DFT results

Task: estimate the DFT-PBEsol result for PbAl2HfO6 [I-42m].
Answer: mean atomic volume 10.3 Å^3/atom

Q: What does DFT (r2SCAN) give for Mo2NbTa2W [Cmm2] (+1% biaxial strain in the (100) plane)?
A: The mean atomic volume is 16.9 Å^3/atom.